Simulation summary

r²SCAN run on elemental ruthenium (No. 194), substitutional-interstitial Cu-H pair (Cu on the Ru site), 96-site supercell, 3.28 Å apart, sharing 3 host neighbours, H beside 6 Ru finished: change in the relaxation volume on pairing = -0.1 Å³, largest displacement of a host atom = 0.06 Å, Bader charge of Cu = 0.06 e, shortest Cu-Ru distance = 2.65 Å, displacement of Cu off the lattice site = 0.01 Å, Bader charge of H = -0.21 e